First-principles data

crystal; symmetry; case; lab value; theory; result
K2 Ni1 O3; No. 63; -; -; r2SCAN+rVV10; volume 14.5 Å³/atom
CsCrVCl6; P3m1; -; -; r2SCAN+U; "largest atomic moment 2.67 μB; magnetisation 0.00 T; lead of parallel spins over the best other order -73 meV per magnetic atom"
K1 Li1 O1; No. 15; -; -; HSE06 hybrid DFT; "computed least direct gap 3.71 eV; density 2.16 g/cm³; energy above competing phases 30 meV/atom"
CuIn3Sb2Se2; P-4m2; -; -; HSE06 hybrid DFT; computed least direct gap 0.24 eV
Cs2 O11 Ta4; No. 166; -; -; r2SCAN meta-GGA; formation energy -2.88 eV/atom
Hf1 Sb1 Tc2; No. 225; temperature: 1200; -; PET-MAD; "mean linear thermal expansion from 300 K to 1200 K in dynamics under a universal potential 10.0 10⁻⁶/K; largest less least expansion among the cell's axes, from 300 K to 1200 K, in dynamics under a universal potential 0.0 10⁻⁶/K"
K3CuMn2Te4; Cm; -; -; r2SCAN meta-GGA; "density 3.95 g/cm³; energy above competing phases 93 meV/atom; cohesive energy 3.02 eV/atom"
B1 Mn3 P2 Ti3; No. 189; NM calculation; -; r2SCAN meta-GGA; "shear modulus 161 GPa; Young's modulus 391 GPa"
Na2Ti3O7; P21/m; -; -; r2SCAN meta-GGA; net magnetic moment 0.00 μB/atom
Cd3 Cs2 Te4; No. 72; -; Cd3 Cs2 Te4 (phase not stated): density = 5.54 g/cm³; DFT (PBE); "density 5.05 g/cm³; cohesive energy 2.22 eV/atom"
C8 F15 N3 Si6; No. 143; -; -; r2SCAN+rVV10; "density 2.51 g/cm³; energy above competing phases 10 meV/atom; cohesive energy 5.90 eV/atom"
aluminium oxyfluoride; No. 59; -; -; HSE06 hybrid DFT; computed least direct gap 7.72 eV